ωB97X-D3(BJ) gives the product complex of the gas-phase ligand exchange Cu(acac)2 + SiH2Cl2 → Cu(acac)Cl + SiH2ClOC(CH3)(CHC(CH3)(O)) (doublet; acac: acetylacetonate) a r(Cu–O) of the scissile bond of 3.21 angstrom, a Mayer bond order of the reaction's scissile Cu–O bond of 0.00, a r(Si–Cl) of the scissile bond of 3.44 angstrom, a Mayer bond order of the reaction's scissile Si–Cl bond of 0.06, a copper–chlorine distance for the bond that the reaction forms of 2.20 angstrom and a bond order (Mayer) of the Cu–Cl bond formed on going from reactants to products of 0.81.